SiC (F-43m), O substituting for C at the C-core Lomer edge dislocation, Burgers vector 1/2⟨110⟩, line along ⟨110⟩, glide plane (001), core structure: 5/7 ring, one defect per 12.3 Å of line by r2SCAN meta-GGA (remark: this method missed its lab check in Si; may be much too strong, as the cell's other dislocations add to the shear; the crystal between the cell's cores is strongly sheared) -> defect–dislocation interaction energy at defect charge q = +2, with attraction counted as positive 1.17 eV, defect–dislocation interaction energy at defect charge q = +1, with attraction counted as positive 1.53 eV, defect–dislocation interaction energy at defect charge q = 0, with attraction counted as positive 1.79 eV